Computed values

With r2SCAN, we obtain for S migration by the interstitial mechanism in NiSi (Pnma) (at rest S takes a site of Ni and pushes that atom out, at the highest saddle for diffusion along [010], S next to 4 Ni and 3 Si, host Si displaced off the lattice sites) a shortest S-Ni interatomic distance of 2.04 angstrom, a shortest S-Si interatomic distance of 2.13 angstrom, an off-centre distance of sulfur from the closest ideal silicon site (vacated) of 1.24 angstrom and a S hop length of 2.37 angstrom.

With optB88-vdW//rev-vdW-DF2, we obtain for the bond scission of adsorbed CH3CH2C that gives CH3CHC* and H* on molybdenum (321) (remark: the same calculation in rev-vdW-DF2 missed its lab check) an Ea from the adsorbed reactant of 0.28 eV.

With r2SCAN+rVV10, we obtain for the reaction AsH3(g) → AsH2* + H* (dissociative adsorption) at the two atoms of one dimer (bare As and bare As) on bare GaAs(001)-β2(2×4) (dimer in the top layer, surface cell of 2.55 nm²) a bond distance of the new As-As bond in the product state of 2.56 angstrom and a d(H-As) of the new bond, product of 1.51 angstrom.

With r2SCAN-D4//ωB97X-D3(BJ), we obtain for the gas-phase dissociative electron attachment e⁻ + CH2Ph → C7H6⁻ (SMILES [CH]c1ccccc1) + H (parent molecule: benzyl radical) (remark: not checked against measurements) a minimum energy thermochemically required for the reaction at 0 K of 3.57 eV.

With HISS, we obtain for O interstitial in amorphous In-Ga-Zn-O (In:Ga:Zn = 2:1:1) (at a site where it rests at charge 0 as a peroxide ion, with O bonded to In at 2.19 Å, In at 2.19 Å, and O bonded to Zn at 1.94 Å, Zn at 2.04 Å) (remark: a learned potential made the glass; not checked against measurements, and a related check on crystals missed; a single hole may be bound too weakly; one site in one model) a correlation energy U including structural relaxation of -1.63 eV.

Calculations on sigma-5 (310)[001] symmetric tilt grain boundary in fcc Rh with Ti impurity (most stable site, solute coverage of 1 atom per 0.91 nm²) with r2SCAN yield a shortest Ti-Rh distance from the solute of 2.59 angstrom, an atoms-in-molecules (AIM) charge of the Ti solute atom of 1.56 e and a Voronoi polyhedral volume of the Ti solute atom of 13.6 Å^3.

With CCSD(T)//PBE0-D3(BJ), we obtain for the gas-phase reaction ReO3(NH2) → ReO3 + NH2 (remark: not checked against measurements) a bond dissociation enthalpy at 298 K of 378.3 kJ mol⁻¹.

With r2SCAN+rVV10, we obtain for a free-standing (101) film of 6 cation layers cut from tetragonal (P42/nmc) HfO2 (indexed on a 3.6 × 3.6 × 5.2 Å cell, bare, doped with 2 Gd for Hf and 1 O vacancy per 45 Å² cell, dopants in the middle layers) (remark: not checked against measurements; the doped film is only metastable; the k-mesh can miss a band edge; 4f levels left out) an ionization energy of the surface with the higher vacuum level of 7.16 eV, an ionisation potential referenced to the lower of the two faces' vacuum levels of 6.73 eV, a higher-vacuum-level-side electron affinity of 2.80 eV, an electron affinity of the surface with the lower vacuum level of 2.38 eV and a calculated electronic band gap (counting any surface states) of 4.36 eV.

Calculations on P on Si's site in beta-Si3N4 (P63/m) (net spin 1 μB at charge 0 and 0 μB at charge -1, in a metastable form at charge 0) with HSE06 (remark: one charge is never the lowest (negative U); it has rearranged away from the named sites; such values missed their lab check) yield a structural relaxation energy of the q = 0 state from the atomic positions of the q = -1 state of 2.28 eV and a structural relaxation energy of the q = -1 state from the atomic positions of the q = 0 state of 2.52 eV.

With transition-state theory on r2SCAN+rVV10, we obtain for one HF molecule in amorphous SiO2 containing one OH for every six silicon atoms (simulated as Si36O75H6) (remark: not checked against measurements; the glass is a bond-switching model; may hold only below about 10^1 Pa; uncertain by an order of magnitude or more; a real film may be far more permeable; in some cells a lower path may be missing) a log₁₀[P/(mol m⁻¹ s⁻¹ Pa⁻¹)] for the dilute gas at 25 °C, 5-cell median of -15.4.

Calculations on a two-atom system of uncharged Sc and W in free space (zero of energy at infinitely separated atoms, lowest electronic state obtained) with scalar-relativistic r2SCAN (remark: not checked against measurements) yield a V(r = 0.7 Å) of 631.6 eV, a V(r = 0.8 Å) of 368.0 eV and a V(r = 0.9 Å) of 219.0 eV.

With CCSD(T)//ωB97X-D3(BJ), we obtain for the dipolar dissociation (DD) channel e⁻ + GeFI2 → F⁻ + [GeI2]⁺ + e⁻ (gas phase) (remark: not checked against measurements) a minimum energy thermochemically required for the reaction at 0 K of 9.03 eV.